Relaxed structures from a DFT study of an adlayer of dmbd on Al/Ru-terminated RuAl(110)

They can include metastable forms and reference structures, such as a clean host or a free molecule. Learned potentials proposed many of the starting structures, and made any amorphous part.

A slab (Al56C24H40Ru56), relaxed in rev-vdW-DF2 with the first 56 atoms held:
176
Lattice="14.6617 0 0 -4.8872 12.0953 0 0 0 25" pbc="T T F"
Al 3.665 0 6
Al 10.996 0 6
Ru 1.222 0.864 6
Ru 8.553 0.864 6
Al 6.109 1.728 6
Al 13.44 1.728 6
Ru 3.665 2.592 6
Ru 10.996 2.592 6
Al 1.222 3.456 6
Al 8.553 3.456 6
Ru -1.222 4.32 6
Ru 6.109 4.32 6
Al 3.665 5.184 6
Al 10.996 5.184 6
Ru 1.222 6.048 6
Ru 8.553 6.048 6
Al -1.222 6.912 6
Al 6.109 6.912 6
Ru 3.665 7.776 6
Ru 10.996 7.776 6
Al 1.222 8.639 6
Al 8.553 8.639 6
Ru -1.222 9.503 6
Ru 6.109 9.503 6
Al -3.665 10.367 6
Al 3.665 10.367 6
Ru 1.222 11.231 6
Ru 8.553 11.231 6
Al 0 0 8.116
Al 7.331 0 8.116
Ru 4.887 0.864 8.116
Ru 12.218 0.864 8.116
Al 2.444 1.728 8.116
Al 9.774 1.728 8.116
Ru 0 2.592 8.116
Ru 7.331 2.592 8.116
Al 4.887 3.456 8.116
Al 12.218 3.456 8.116
Ru 2.444 4.32 8.116
Ru 9.774 4.32 8.116
Al 0 5.184 8.116
Al 7.331 5.184 8.116
Ru -2.444 6.048 8.116
Ru 4.887 6.048 8.116
Al 2.444 6.912 8.116
Al 9.774 6.912 8.116
Ru 0 7.776 8.116
Ru 7.331 7.776 8.116
Al -2.444 8.639 8.116
Al 4.887 8.639 8.116
Ru 2.444 9.503 8.116
Ru 9.774 9.503 8.116
Al 0 10.367 8.116
Al 7.331 10.367 8.116
Ru -2.444 11.231 8.116
Ru 4.887 11.231 8.116
Ru 1.225 0.865 10.211
Ru 8.556 0.865 10.211
Al 6.088 1.701 10.206
Al 13.419 1.701 10.206
Ru 3.669 2.591 10.2
Ru 11 2.591 10.2
Al 1.23 3.465 10.174
Al 8.56 3.465 10.174
Ru -1.226 4.313 10.239
Ru 6.104 4.313 10.239
Ru 1.221 6.047 10.196
Ru 8.552 6.047 10.196
Al -1.248 6.894 10.246
Al 6.083 6.894 10.246
Ru 3.674 7.775 10.227
Ru 11.005 7.775 10.227
Al 1.226 8.648 10.186
Al 8.556 8.648 10.186
Ru -1.233 9.506 10.204
Ru 6.098 9.506 10.204
Al -3.653 10.388 10.224
Al 3.677 10.388 10.224
Ru 1.22 11.239 10.201
Ru 8.551 11.239 10.201
Al 3.664 0.002 10.29
Al 10.995 0.002 10.29
Al 3.671 5.191 10.286
Al 11.002 5.191 10.286
Ru 0.037 2.584 12.224
Ru 7.368 2.584 12.224
Al 2.451 6.907 12.248
Al 9.781 6.907 12.248
Al -0.001 10.396 12.241
Al 7.33 10.396 12.241
Al 2.477 1.708 12.266
Al 9.808 1.708 12.266
Al 4.863 3.449 12.266
Al 12.194 3.449 12.266
Al -0.011 5.215 12.286
Al 7.32 5.215 12.286
Ru 0.048 7.803 12.266
Ru 7.379 7.803 12.266
Al -2.406 8.639 12.321
Al 4.924 8.64 12.321
Ru 2.45 9.505 12.27
Ru 9.78 9.505 12.27
Al -4.881 12.086 12.3
Al 2.449 12.086 12.299
Ru 2.397 4.293 12.43
Ru 9.728 4.293 12.43
Ru -2.474 11.222 12.537
Ru 4.857 11.222 12.537
Ru 4.945 0.898 12.551
Ru 12.275 0.898 12.551
Ru 4.883 6.052 12.595
Ru 12.214 6.052 12.595
C -1.599 4.963 14.366
C 5.732 4.963 14.365
C 2.789 4.659 14.522
C 10.12 4.659 14.522
C 4.436 0.063 14.609
C 11.765 0.064 14.609
H 5.373 3.943 14.554
H 12.704 3.943 14.554
C -2.414 10.563 14.644
C 4.916 10.563 14.644
C -1.929 11.905 14.609
C 5.401 11.906 14.61
C 4.928 1.399 14.689
C 12.258 1.4 14.689
H -0.547 5.04 14.68
H 6.785 5.039 14.678
C 3.479 5.952 14.665
C 10.809 5.951 14.665
C -2.424 6.077 14.766
C 4.908 6.076 14.765
H -1.712 9.753 14.832
H 5.618 9.754 14.832
H 0.33 10.079 14.774
H 7.661 10.08 14.775
H 2.161 1.869 14.853
H 9.491 1.87 14.852
H 4.234 2.2 14.948
H 11.563 2.2 14.947
H 3.376 3.814 14.91
H 10.707 3.814 14.909
H 1.58 6.985 14.887
H 8.909 6.984 14.887
H 1.799 4.665 15.002
H 9.129 4.665 15.002
H 2.975 8.077 14.993
H 10.303 8.076 14.992
H 5.93 1.547 15.105
H 13.259 1.548 15.105
H -3.404 10.393 15.08
H 3.926 10.394 15.079
H 1.025 0.569 15.226
H 8.355 0.57 15.225
C 2.622 7.064 15.24
C 9.951 7.064 15.24
H -0.769 7.39 15.21
H 6.563 7.39 15.208
C 0.424 11.079 15.233
C 7.754 11.08 15.234
H 1.486 11.359 15.166
H 8.816 11.36 15.169
C 2.085 0.858 15.285
C 9.414 0.859 15.284
C -1.776 7.158 15.594
C 5.557 7.158 15.593
H -2.356 8.085 15.621
H 4.977 8.085 15.621
H 2.608 6.96 16.341
H 9.937 6.96 16.341
H 0.154 10.975 16.301
H 7.482 10.976 16.302
H 2.369 0.931 16.352
H 9.698 0.931 16.352
H -1.671 6.804 16.637
H 5.663 6.803 16.636

A slab (Al56C24H40Ru56), relaxed in rev-vdW-DF2 with the first 56 atoms held:
176
Lattice="14.6617 0 0 -4.8872 12.0953 0 0 0 25" pbc="T T F"
Al 3.665 0 6
Al 10.996 0 6
Ru 1.222 0.864 6
Ru 8.553 0.864 6
Al 6.109 1.728 6
Al 13.44 1.728 6
Ru 3.665 2.592 6
Ru 10.996 2.592 6
Al 1.222 3.456 6
Al 8.553 3.456 6
Ru -1.222 4.32 6
Ru 6.109 4.32 6
Al 3.665 5.184 6
Al 10.996 5.184 6
Ru 1.222 6.048 6
Ru 8.553 6.048 6
Al -1.222 6.912 6
Al 6.109 6.912 6
Ru 3.665 7.776 6
Ru 10.996 7.776 6
Al 1.222 8.639 6
Al 8.553 8.639 6
Ru -1.222 9.503 6
Ru 6.109 9.503 6
Al -3.665 10.367 6
Al 3.665 10.367 6
Ru 1.222 11.231 6
Ru 8.553 11.231 6
Al 0 0 8.116
Al 7.331 0 8.116
Ru 4.887 0.864 8.116
Ru 12.218 0.864 8.116
Al 2.444 1.728 8.116
Al 9.774 1.728 8.116
Ru 0 2.592 8.116
Ru 7.331 2.592 8.116
Al 4.887 3.456 8.116
Al 12.218 3.456 8.116
Ru 2.444 4.32 8.116
Ru 9.774 4.32 8.116
Al 0 5.184 8.116
Al 7.331 5.184 8.116
Ru -2.444 6.048 8.116
Ru 4.887 6.048 8.116
Al 2.444 6.912 8.116
Al 9.774 6.912 8.116
Ru 0 7.776 8.116
Ru 7.331 7.776 8.116
Al -2.444 8.639 8.116
Al 4.887 8.639 8.116
Ru 2.444 9.503 8.116
Ru 9.774 9.503 8.116
Al 0 10.367 8.116
Al 7.331 10.367 8.116
Ru -2.444 11.231 8.116
Ru 4.887 11.231 8.116
Ru 1.221 0.872 10.222
Ru 8.552 0.872 10.222
Al 6.079 1.695 10.216
Al 13.41 1.695 10.216
Ru 3.666 2.6 10.218
Ru 10.997 2.6 10.218
Al 1.247 3.485 10.218
Al 8.578 3.485 10.218
Ru -1.217 4.292 10.216
Ru 6.114 4.293 10.216
Ru 1.222 6.057 10.204
Ru 8.553 6.057 10.204
Al -1.249 6.884 10.211
Al 6.082 6.884 10.211
Ru 3.68 7.781 10.211
Ru 11.011 7.781 10.211
Al 1.234 8.651 10.174
Al 8.565 8.651 10.174
Ru -1.23 9.497 10.208
Ru 6.101 9.497 10.208
Al -3.66 10.387 10.221
Al 3.671 10.387 10.221
Ru 1.214 11.238 10.195
Ru 8.545 11.238 10.194
Al 3.652 0.003 10.291
Al 10.983 0.003 10.291
Al 3.675 5.192 10.295
Al 11.006 5.192 10.295
Ru 0.002 2.549 12.237
Ru 7.333 2.549 12.237
Al 2.464 6.888 12.249
Al 9.795 6.888 12.25
Ru 0.017 7.791 12.235
Ru 7.348 7.791 12.235
Al 0.004 10.391 12.23
Al 7.335 10.39 12.23
Al 2.475 1.733 12.295
Al 9.806 1.733 12.295
Al 4.867 3.463 12.288
Al 12.198 3.463 12.288
Al -0.026 5.175 12.279
Al 7.305 5.175 12.279
Al -2.424 8.646 12.335
Al 4.907 8.646 12.335
Ru 2.433 9.47 12.271
Ru 9.764 9.469 12.271
Al 2.441 12.056 12.297
Al 9.772 12.056 12.296
Ru 2.381 4.322 12.524
Ru 9.713 4.322 12.525
Ru -2.442 6.045 12.515
Ru 4.888 6.045 12.516
Ru -2.481 11.219 12.521
Ru 4.85 11.219 12.521
Ru 4.926 0.872 12.557
Ru 12.257 0.872 12.557
C 5.252 4.945 14.408
C 12.586 4.943 14.406
H 5.033 3.871 14.509
H 12.367 3.869 14.507
C 2.758 5.446 14.569
C 10.093 5.445 14.57
C 4.189 5.894 14.6
C 11.524 5.893 14.6
C -2.363 10.334 14.556
C 4.97 10.333 14.556
C -1.897 11.688 14.598
C 5.436 11.687 14.598
C -0.424 11.972 14.589
C 6.908 11.971 14.589
C 4.938 1.217 14.714
C 12.271 1.216 14.714
C 2.405 4.067 14.685
C 9.74 4.067 14.685
H 1.802 7.45 14.685
H 9.138 7.45 14.686
H -1.659 9.514 14.713
H 5.674 9.513 14.712
H 0.38 9.894 14.706
H 7.712 9.893 14.705
H -1.127 5.168 14.906
H 6.199 5.171 14.908
H 2.132 1.596 14.958
H 9.465 1.596 14.959
H 4.237 1.994 15.016
H 11.57 1.994 15.016
H 3.179 3.374 15.02
H 10.513 3.374 15.019
H 0.723 6.074 14.983
H 8.059 6.075 14.985
H -3.343 10.139 15.002
H 3.99 10.139 15.002
H 5.941 1.363 15.128
H 13.274 1.362 15.127
H 1.418 3.836 15.099
H 8.753 3.836 15.1
C 1.749 6.439 15.131
C 9.085 6.439 15.132
H 1.53 11.178 15.104
H 8.863 11.177 15.101
C 0.471 10.889 15.178
C 7.804 10.888 15.177
H 1.055 0.245 15.311
H 8.388 0.245 15.312
H 3.891 7.938 15.342
H 11.228 7.936 15.346
C 2.103 0.572 15.351
C 9.436 0.572 15.351
H -1.759 7.344 15.412
H 5.566 7.346 15.412
C -2.812 7.051 15.526
C 4.513 7.053 15.525
H 1.919 6.552 16.217
H 9.256 6.553 16.218
H 0.213 10.765 16.247
H 7.547 10.764 16.246
H 2.416 0.61 16.412
H 9.75 0.609 16.413
H 4.354 6.744 16.577
H 11.693 6.74 16.579

A slab (Al56C24H40Ru56), relaxed in rev-vdW-DF2 with the first 56 atoms held:
176
Lattice="14.6617 0 0 -4.8872 12.0953 0 0 0 25" pbc="T T F"
Al 3.665 0 6
Al 10.996 0 6
Ru 1.222 0.864 6
Ru 8.553 0.864 6
Al 6.109 1.728 6
Al 13.44 1.728 6
Ru 3.665 2.592 6
Ru 10.996 2.592 6
Al 1.222 3.456 6
Al 8.553 3.456 6
Ru -1.222 4.32 6
Ru 6.109 4.32 6
Al 3.665 5.184 6
Al 10.996 5.184 6
Ru 1.222 6.048 6
Ru 8.553 6.048 6
Al -1.222 6.912 6
Al 6.109 6.912 6
Ru 3.665 7.776 6
Ru 10.996 7.776 6
Al 1.222 8.639 6
Al 8.553 8.639 6
Ru -1.222 9.503 6
Ru 6.109 9.503 6
Al -3.665 10.367 6
Al 3.665 10.367 6
Ru 1.222 11.231 6
Ru 8.553 11.231 6
Al 0 0 8.116
Al 7.331 0 8.116
Ru 4.887 0.864 8.116
Ru 12.218 0.864 8.116
Al 2.444 1.728 8.116
Al 9.774 1.728 8.116
Ru 0 2.592 8.116
Ru 7.331 2.592 8.116
Al 4.887 3.456 8.116
Al 12.218 3.456 8.116
Ru 2.444 4.32 8.116
Ru 9.774 4.32 8.116
Al 0 5.184 8.116
Al 7.331 5.184 8.116
Ru -2.444 6.048 8.116
Ru 4.887 6.048 8.116
Al 2.444 6.912 8.116
Al 9.774 6.912 8.116
Ru 0 7.776 8.116
Ru 7.331 7.776 8.116
Al -2.444 8.639 8.116
Al 4.887 8.639 8.116
Ru 2.444 9.503 8.116
Ru 9.774 9.503 8.116
Al 0 10.367 8.116
Al 7.331 10.367 8.116
Ru -2.444 11.231 8.116
Ru 4.887 11.231 8.116
Ru 1.225 0.865 10.211
Ru 8.556 0.865 10.211
Al 6.088 1.701 10.206
Al 13.419 1.701 10.206
Ru 3.669 2.591 10.2
Ru 11 2.591 10.2
Al 1.23 3.465 10.174
Al 8.561 3.465 10.174
Ru -1.226 4.313 10.239
Ru 6.104 4.313 10.239
Ru 1.221 6.047 10.196
Ru 8.552 6.047 10.196
Al -1.247 6.894 10.246
Al 6.083 6.894 10.246
Ru 3.674 7.774 10.227
Ru 11.005 7.774 10.227
Al 1.226 8.647 10.186
Al 8.557 8.647 10.186
Ru -1.233 9.506 10.204
Ru 6.098 9.506 10.204
Al -3.653 10.388 10.224
Al 3.678 10.388 10.224
Ru 1.22 11.239 10.201
Ru 8.551 11.239 10.201
Al 3.664 0.002 10.29
Al 10.995 0.002 10.29
Al 3.671 5.191 10.286
Al 11.002 5.191 10.286
Ru 0.038 2.584 12.224
Ru 7.369 2.584 12.224
Al 2.451 6.907 12.248
Al 9.782 6.907 12.248
Al -0.001 10.396 12.241
Al 7.33 10.396 12.241
Al 2.478 1.708 12.266
Al 9.808 1.708 12.266
Al 4.864 3.448 12.265
Al 12.195 3.448 12.265
Al -0.01 5.215 12.286
Al 7.321 5.215 12.286
Ru 0.049 7.803 12.266
Ru 7.38 7.803 12.266
Al -2.406 8.639 12.321
Al 4.925 8.639 12.321
Ru 2.45 9.504 12.27
Ru 9.781 9.504 12.27
Al -4.881 12.086 12.299
Al 2.45 12.086 12.299
Ru 2.399 4.293 12.431
Ru 9.729 4.293 12.431
Ru -2.474 11.222 12.537
Ru 4.857 11.222 12.537
Ru 4.945 0.898 12.551
Ru 12.276 0.898 12.551
Ru -2.447 6.052 12.596
Ru 4.884 6.052 12.596
C -1.593 4.963 14.364
C 5.738 4.962 14.364
C 2.796 4.663 14.521
C 10.126 4.662 14.521
C 4.435 0.064 14.609
C 11.766 0.063 14.609
H 5.378 3.943 14.554
H 12.709 3.943 14.554
C -2.418 10.567 14.645
C 4.913 10.566 14.645
C -1.93 11.908 14.609
C 5.401 11.907 14.61
C 4.93 1.399 14.689
C 12.261 1.398 14.69
H -0.54 5.038 14.676
H 6.791 5.037 14.676
C 3.487 5.955 14.665
C 10.817 5.954 14.665
C -2.416 6.077 14.766
C 4.916 6.077 14.766
H -1.717 9.756 14.834
H 5.614 9.755 14.833
H 0.326 10.078 14.775
H 7.657 10.077 14.774
H 2.163 1.874 14.851
H 9.494 1.873 14.852
H 4.237 2.201 14.948
H 11.568 2.2 14.948
H 3.382 3.817 14.909
H 10.712 3.817 14.909
H 1.59 6.99 14.89
H 8.919 6.989 14.89
H 1.805 4.67 15.002
H 9.136 4.67 15.002
H 2.986 8.08 14.995
H 10.315 8.08 14.994
H 5.932 1.545 15.105
H 13.262 1.545 15.105
H -3.408 10.399 15.08
H 3.923 10.398 15.08
H 1.025 0.576 15.223
H 8.356 0.575 15.224
C 2.632 7.068 15.242
C 9.961 7.067 15.241
H -0.759 7.389 15.205
H 6.574 7.388 15.205
C 0.422 11.079 15.233
C 7.753 11.078 15.233
H 1.484 11.357 15.166
H 8.815 11.356 15.166
C 2.085 0.864 15.283
C 9.416 0.862 15.284
C -1.764 7.158 15.592
C 5.568 7.157 15.593
H -2.344 8.085 15.622
H 4.989 8.085 15.623
H 2.618 6.963 16.343
H 9.948 6.963 16.343
H 0.152 10.975 16.301
H 7.483 10.974 16.301
H 2.369 0.936 16.35
H 9.7 0.934 16.351
H -1.656 6.803 16.635
H 5.677 6.802 16.635

A slab (Al56C24H40Ru56), relaxed in rev-vdW-DF2 with the first 56 atoms held:
176
Lattice="14.6617 0 0 -4.8872 12.0953 0 0 0 25" pbc="T T F"
Al 3.665 0 6
Al 10.996 0 6
Ru 1.222 0.864 6
Ru 8.553 0.864 6
Al 6.109 1.728 6
Al 13.44 1.728 6
Ru 3.665 2.592 6
Ru 10.996 2.592 6
Al 1.222 3.456 6
Al 8.553 3.456 6
Ru -1.222 4.32 6
Ru 6.109 4.32 6
Al 3.665 5.184 6
Al 10.996 5.184 6
Ru 1.222 6.048 6
Ru 8.553 6.048 6
Al -1.222 6.912 6
Al 6.109 6.912 6
Ru 3.665 7.776 6
Ru 10.996 7.776 6
Al 1.222 8.639 6
Al 8.553 8.639 6
Ru -1.222 9.503 6
Ru 6.109 9.503 6
Al -3.665 10.367 6
Al 3.665 10.367 6
Ru 1.222 11.231 6
Ru 8.553 11.231 6
Al 0 0 8.116
Al 7.331 0 8.116
Ru 4.887 0.864 8.116
Ru 12.218 0.864 8.116
Al 2.444 1.728 8.116
Al 9.774 1.728 8.116
Ru 0 2.592 8.116
Ru 7.331 2.592 8.116
Al 4.887 3.456 8.116
Al 12.218 3.456 8.116
Ru 2.444 4.32 8.116
Ru 9.774 4.32 8.116
Al 0 5.184 8.116
Al 7.331 5.184 8.116
Ru -2.444 6.048 8.116
Ru 4.887 6.048 8.116
Al 2.444 6.912 8.116
Al 9.774 6.912 8.116
Ru 0 7.776 8.116
Ru 7.331 7.776 8.116
Al -2.444 8.639 8.116
Al 4.887 8.639 8.116
Ru 2.444 9.503 8.116
Ru 9.774 9.503 8.116
Al 0 10.367 8.116
Al 7.331 10.367 8.116
Ru -2.444 11.231 8.116
Ru 4.887 11.231 8.116
Ru 1.225 0.865 10.211
Ru 8.556 0.864 10.211
Al 6.088 1.701 10.207
Al 13.419 1.701 10.206
Ru 3.669 2.591 10.2
Ru 11 2.591 10.2
Al 1.23 3.465 10.174
Al 8.56 3.465 10.174
Ru -1.227 4.313 10.239
Ru 6.104 4.313 10.239
Ru 1.221 6.047 10.196
Ru 8.552 6.047 10.196
Al -1.248 6.894 10.246
Al 6.083 6.894 10.246
Ru 3.674 7.774 10.227
Ru 11.005 7.774 10.227
Al 1.225 8.647 10.186
Al 8.557 8.647 10.186
Ru -1.233 9.505 10.204
Ru 6.098 9.505 10.204
Al -3.653 10.388 10.224
Al 3.678 10.388 10.224
Ru 1.22 11.238 10.201
Ru 8.551 11.239 10.201
Al 3.664 0.001 10.29
Al 10.995 0.001 10.29
Al 3.67 5.191 10.286
Al 11.001 5.191 10.286
Ru 0.038 2.584 12.224
Ru 7.369 2.583 12.224
Al 2.451 6.906 12.248
Al 9.782 6.907 12.248
Al -0.001 10.396 12.241
Al 7.33 10.396 12.241
Al 2.477 1.708 12.266
Al 9.808 1.708 12.266
Al 4.864 3.448 12.266
Al 12.194 3.448 12.266
Al -0.011 5.215 12.286
Al 7.32 5.215 12.286
Ru 0.048 7.803 12.267
Ru 7.379 7.803 12.266
Al -2.406 8.639 12.32
Al 4.924 8.639 12.321
Ru 2.449 9.504 12.27
Ru 9.78 9.504 12.27
Al -4.882 12.086 12.299
Al 2.449 12.085 12.3
Ru 2.397 4.293 12.431
Ru 9.728 4.293 12.431
Ru -2.475 11.222 12.537
Ru 4.857 11.221 12.537
Ru 4.945 0.897 12.552
Ru 12.275 0.897 12.551
Ru 4.883 6.052 12.596
Ru 12.214 6.051 12.596
C -1.598 4.96 14.366
C 5.734 4.962 14.365
C 2.792 4.662 14.522
C 10.121 4.662 14.522
C 4.433 0.059 14.609
C 11.766 0.06 14.608
H 5.374 3.943 14.554
H 12.702 3.942 14.555
C -2.42 10.563 14.644
C 4.921 10.554 14.641
C -1.932 11.905 14.609
C 5.402 11.898 14.609
C 4.929 1.394 14.691
C 12.255 1.398 14.69
H -0.546 5.035 14.678
H 6.787 5.037 14.677
C 3.483 5.954 14.666
C 10.812 5.954 14.665
C -2.421 6.076 14.766
C 4.912 6.077 14.766
H 5.626 9.746 14.826
H -1.719 9.752 14.832
H 0.322 10.073 14.773
H 7.667 10.078 14.773
H 2.163 1.871 14.852
H 9.486 1.859 14.858
H 11.559 2.196 14.948
H 3.378 3.816 14.91
H 10.706 3.816 14.91
H 1.586 6.991 14.886
H 8.916 6.993 14.884
H 4.237 2.196 14.95
H 1.802 4.668 15.002
H 9.13 4.67 15.001
H 2.983 8.079 14.998
H 10.314 8.079 14.996
H 5.931 1.539 15.107
H 13.256 1.548 15.106
H -3.41 10.396 15.079
H 3.933 10.381 15.077
H 1.024 0.573 15.223
H 8.354 0.554 15.228
C 2.627 7.067 15.242
C 9.957 7.068 15.239
H -0.763 7.388 15.204
H 6.567 7.393 15.199
C 0.419 11.073 15.232
C 7.758 11.079 15.233
H 1.482 11.349 15.166
H 8.819 11.361 15.167
C 9.413 0.847 15.287
C 2.084 0.86 15.284
C -1.768 7.156 15.593
C 5.565 7.157 15.592
H -2.348 8.083 15.624
H 4.984 8.083 15.629
H 2.609 6.959 16.343
H 9.938 6.961 16.34
H 0.149 10.968 16.301
H 7.487 10.973 16.3
H 2.367 0.931 16.351
H 9.697 0.917 16.355
H -1.657 6.8 16.635
H 5.682 6.799 16.633

A slab (Al56C30H50Ru56), relaxed in rev-vdW-DF2 with the first 56 atoms held:
192
Lattice="14.6617 0 0 -4.8872 12.0953 0 0 0 25" pbc="T T F"
Al 3.665 0 6
Al 10.996 0 6
Ru 1.222 0.864 6
Ru 8.553 0.864 6
Al 6.109 1.728 6
Al 13.44 1.728 6
Ru 3.665 2.592 6
Ru 10.996 2.592 6
Al 1.222 3.456 6
Al 8.553 3.456 6
Ru -1.222 4.32 6
Ru 6.109 4.32 6
Al 3.665 5.184 6
Al 10.996 5.184 6
Ru 1.222 6.048 6
Ru 8.553 6.048 6
Al -1.222 6.912 6
Al 6.109 6.912 6
Ru 3.665 7.776 6
Ru 10.996 7.776 6
Al 1.222 8.639 6
Al 8.553 8.639 6
Ru -1.222 9.503 6
Ru 6.109 9.503 6
Al -3.665 10.367 6
Al 3.665 10.367 6
Ru 1.222 11.231 6
Ru 8.553 11.231 6
Al 0 0 8.116
Al 7.331 0 8.116
Ru 4.887 0.864 8.116
Ru 12.218 0.864 8.116
Al 2.444 1.728 8.116
Al 9.774 1.728 8.116
Ru 0 2.592 8.116
Ru 7.331 2.592 8.116
Al 4.887 3.456 8.116
Al 12.218 3.456 8.116
Ru 2.444 4.32 8.116
Ru 9.774 4.32 8.116
Al 0 5.184 8.116
Al 7.331 5.184 8.116
Ru -2.444 6.048 8.116
Ru 4.887 6.048 8.116
Al 2.444 6.912 8.116
Al 9.774 6.912 8.116
Ru 0 7.776 8.116
Ru 7.331 7.776 8.116
Al -2.444 8.639 8.116
Al 4.887 8.639 8.116
Ru 2.444 9.503 8.116
Ru 9.774 9.503 8.116
Al 0 10.367 8.116
Al 7.331 10.367 8.116
Ru -2.444 11.231 8.116
Ru 4.887 11.231 8.116
Ru 8.52 0.856 10.14
Al 3.695 0.002 10.23
Al 10.996 0.006 10.235
Ru 1.231 0.863 10.171
Al 13.443 1.728 10.24
Ru 3.681 2.593 10.234
Ru 11.025 2.616 10.18
Al 1.242 3.461 10.239
Al 8.556 3.475 10.237
Ru -1.217 4.323 10.201
Ru 6.094 4.317 10.208
Al 3.666 5.188 10.212
Al 10.983 5.186 10.24
Ru 1.216 6.037 10.196
Ru 8.549 6.042 10.216
Al -1.243 6.934 10.205
Ru 3.671 7.774 10.207
Al 1.214 8.647 10.224
Ru -1.24 9.525 10.195
Ru 6.106 9.49 10.202
Al 3.683 10.366 10.238
Ru 1.24 11.222 10.236
Ru 8.539 11.255 10.248
Al 6.092 1.718 10.265
Al 6.098 6.894 10.253
Ru 10.969 7.786 10.253
Al 8.554 8.657 10.264
Al -3.704 10.368 10.267
Al 9.736 1.703 12.063
Al 2.463 1.71 12.19
Al 2.381 6.937 12.198
Al 7.31 10.361 12.241
Al 7.343 0.002 12.271
Al 0.029 0.073 12.252
Ru 0.058 2.618 12.339
Ru 7.352 2.594 12.302
Al 4.899 3.43 12.287
Al 12.236 3.463 12.334
Al 0.022 5.178 12.268
Al 7.292 5.175 12.266
Ru -2.426 6.063 12.309
Al 9.812 6.798 12.274
Ru -0.072 7.768 12.31
Al 4.954 8.625 12.305
Al -2.488 8.706 12.277
Al 0.051 10.294 12.254
Ru 4.906 11.268 12.318
Ru 7.414 7.735 12.383
Ru 2.51 9.486 12.398
Ru -2.362 11.267 12.351
Ru 12.086 0.941 12.538
Ru 2.424 4.269 12.537
Ru 4.79 6.014 12.477
Ru 9.769 4.18 12.553
Ru 9.719 9.622 12.629
Ru 4.906 0.831 12.832
C -0.599 6.168 14.008
H 0.126 2.891 14.115
C 3.325 6.102 14.149
H -0.365 7.306 14.139
H 2.603 8.819 14.148
C 3.249 0.268 14.227
C 1.146 3.531 14.191
H -1.721 6.183 14.21
C 8.703 7.545 14.238
H -2.412 11.508 14.233
C 10.899 0.678 14.347
H 2.44 6.747 14.331
C 3.741 9.113 14.262
C 8.455 10.473 14.298
H 9.797 0.573 14.39
H 8.653 2.21 14.358
C 9.154 3.196 14.374
H 7.661 7.934 14.415
C 11.476 2.003 14.517
C 10.591 3.258 14.54
H 7.496 9.986 14.542
H 8.41 11.544 14.513
C 5.195 2.168 14.622
H 1.81 2.777 14.645
H 3.128 5.123 14.615
C 4.581 6.71 14.617
C 9.797 8.435 14.65
H 2.78 1.139 14.713
H 8.798 6.544 14.686
H 3.865 10.104 14.711
H 6.005 2.89 14.767
C 9.66 9.85 14.785
C -0.368 11.919 14.797
H 4.218 2.575 14.91
H 11.177 6.806 14.905
C 4.598 8.151 14.863
C 5.523 0.815 14.982
H 8.582 3.906 14.987
H -0.916 9.83 14.965
H 6.482 11.992 14.955
C 0.032 5.586 15.249
C 0.846 4.498 15.305
H 5.28 4.793 15.314
H -2.784 8.384 15.289
H 0.804 10.131 15.253
H 2.406 11.667 15.264
H 13.304 1.195 15.375
H 13.229 2.958 15.444
H 12.023 4.699 15.399
C 10.96 7.783 15.351
C -0.203 10.547 15.396
C 12.626 2.044 15.52
C 5.424 5.853 15.547
H 6.5 6.069 15.466
H -4.204 11.713 15.533
H 7.523 1.303 15.636
C 11.015 4.298 15.565
H 10.308 5.134 15.553
C 6.812 0.47 15.678
H -3.113 10.329 15.806
C -4.163 10.637 15.762
H 5.6 9.764 15.907
H 6.504 8.226 15.951
C 5.498 8.67 15.957
H 2.573 3.76 16.373
H -1.316 6.769 16.447
H 10.722 7.627 16.422
C -0.274 6.416 16.481
H 0.36 7.324 16.509
H -0.391 10.617 16.485
H 12.233 1.99 16.553
H 10.993 3.863 16.582
C 1.55 4.112 16.591
H 5.129 6.009 16.604
H 6.602 0.27 16.745
H 10.074 10.501 16.775
H 5.062 8.423 16.944
H 1.034 3.271 17.089
H 1.638 4.935 17.31
H -0.14 5.878 17.427
